Calculations on a Si dangling bond (backed by three Si, a model of the Pb1 centre) (charge -1; 0.4 Å into the Si from the interface; nearest its centre are Si at 0.0 Å, Si at 2.3 Å and Si at 2.4 Å) in a stack of SiO2/Si(001) with PBEsol on HSE06 geometries (remark: atoms' shifts narrowly missed their lab check; one small model of the interface) yield an initial-state O 1s binding-energy shift caused by the defect (one atom 3.5 Å from the defect's centre, the lower in value of 2 sorts there) of -0.54 eV, an initial-state O 1s binding-energy shift caused by the defect (mean over 2 atoms 3.5 Å from the defect's centre, the higher in value of 2 sorts there) of -0.42 eV, an initial-state O 1s binding-energy shift caused by the defect (one atom 3.7 Å from the defect's centre) of -0.44 eV, an initial-state Si 2p binding-energy shift caused by the defect (one atom 3.7 Å from the defect's centre) of -0.48 eV, an initial-state Si 2p binding-energy shift caused by the defect (mean over 3 atoms 3.9 Å from the defect's centre, the lower in value of 2 sorts there) of -0.43 eV and an initial-state Si 2p binding-energy shift caused by the defect (one atom 3.9 Å from the defect's centre, the higher in value of 2 sorts there) of -0.38 eV.